CdZnSc4O8 [F-43m, cubic] | PBEsol | conduction-band effective mass: 0.38 m_e
Cs2MoOF5 [I4mm, tetragonal] | PBEsol | conduction-band effective mass: 4.96 m_e
H2InI3Br2 [P1, triclinic] | r²SCAN+D3(BJ) | conduction-band effective mass: 0.89 m_e
Ba3STe2 [P-3m1, trigonal] | r2SCAN | conduction-band effective mass: 0.41 m_e